First-principles data

- BiMoO6Sc (P-31c): DFT-r2SCAN field gradient Vzz (Bi) -4.91 ×10²¹ V/m², field gradient's asymmetry (Bi) 0.00, quadrupole coupling size (Bi) 50.1 MHz, highest NQR line (Bi) 8.35 MHz, field gradient Vzz (Sc) 1.46 ×10²¹ V/m², field gradient's asymmetry (Sc) 0.00
- CrFeB (Ima2): DFT-r2SCAN field gradient Vzz (Cr) 2.01 ×10²¹ V/m², field gradient's asymmetry (Cr) 0.44, quadrupole coupling size (Cr) 7.28 MHz, highest NQR line (Cr) 3.76 MHz, field gradient Vzz (Fe) -2.54 ×10²¹ V/m², field gradient's asymmetry (Fe) 0.17
- Y3Ni2Al9 (Immm): DFT-r2SCAN field gradient Vzz (Ni) 1.12 ×10²¹ V/m², field gradient's asymmetry (Ni) 0.43, quadrupole coupling size (Ni) 4.40 MHz, highest NQR line (Ni) 2.27 MHz
- C8H8CuF6N4Sb (P-1): r²SCAN+rVV10 field gradient Vzz (Cu) 12.1 ×10²¹ V/m², field gradient's asymmetry (Cu) 0.06, quadrupole coupling size (Cu) 64.3 MHz, highest NQR line (Cu) 32.2 MHz, field gradient Vzz (Sb) 0.97 ×10²¹ V/m², field gradient's asymmetry (Sb) 0.39